Crystal	Theory	Remark	Reaction barrier referenced to the separately adsorbed reactants [eV]
reaction CHC(O)CHCO* + O* → CC(O)CHCO* + OH* on the Ru(10-11) surface	optB88-vdW//rev-vdW-DF2	the same calculation in rev-vdW-DF2 missed its lab check	1.57
reaction Mo(Cp)* + H* → Mo* + CpH* on Mo(110)	optB88-vdW//rev-vdW-DF2	the same calculation in rev-vdW-DF2 missed its lab check; the saddle is only one stage's, and another may be higher; the barrier may be far too high, as the path may not begin at the reactant's lowest pose; DFT didn't follow the whole path	0.83